Computed values

We ran r2SCAN+rVV10 on rutile TiO$_2$ with 1 Ti replaced by Al and 1 interstitial hydrogen in a supercell of 8 formula units (lowest-energy configuration found, (101) film coherently strained to RuO$_2$, space group P1) (remark: not checked against measurements; for one orientation of the dopants; the film keeps a shear from its dopants' order) and found that its in-plane strain imposed via the basal lattice parameter (positive = tensile) is -2.46 % and its strain applied to the film plane via the c lattice parameter (tension positive) is 5.56 %.